Simulation summary

With PBEsol, we obtain for rhombohedral KClF6 in R-3m (+0.8% equibiaxial strain in (11-20)) an energy relative to the unstrained cell of -0.218 meV/atom and a mean in-plane stress, positive in tension of 0.245 GPa.
With HSE06, we obtain for CsNaI2O6 in Pm a density of 4.179 g/cm³, a mean distance to the nearest neighbour of 1.988 Å, a lattice constant a of 4.661 Å, a lattice constant b of 6.591 Å, a lattice constant c of 6.547 Å and a β of the conventional cell of 92.67 °.